Simulation summary

Q: What does PBEsol on rescaled r²SCAN geometries give for the Al-F pair (Al on Cu's site and F on Cu's site) in copper (Fm-3m) (pair at r = 4.35 Å, sites 4.37 Å apart in the undistorted lattice, 1 matrix atom neighbouring both, periodic cell of 108 sites) (remark: the same calculation in r2SCAN missed its lab check on indium's pairs in Cu and Ag)?
A: The binding energy (positive if they attract) is 0.000 eV.